Computed values

1. ScBr2 + HBr abstraction channel of the gas-phase H + ScBr3 reaction: transition-state theory with Eckart tunneling on r2SCAN-D4//ωB97X-D3(BJ) (remark: not checked against measurements; in ωB97M-V at 300 °C it's limited by the products' separation, so only an upper bound; overstated, as the saddle lies below the reactants) log10 of the rate constant in cm³ molecule⁻¹ s⁻¹ (100 °C, high-pressure limit) -20.1, log10 of the rate constant in cm³ molecule⁻¹ s⁻¹ (200 °C, high-pressure limit) -17.5, log10 of the rate constant in cm³ molecule⁻¹ s⁻¹ (300 °C, high-pressure limit) -15.7, log10 of the rate constant in cm³ molecule⁻¹ s⁻¹ (400 °C, high-pressure limit) -14.5
2. O_N in the TiN(111)/a-HfO2/TiN(111) stack with 5.2 excess O per nm², in the electrode, 3.6 Å from interface 1, coordinated by 6 Ti, 8.6×10¹³ cm⁻²: r2SCAN (remark: one site in one model) length of the O atom's shortest bond, to Ti 2.2 Å, Bader charge of the O atom -1.45 e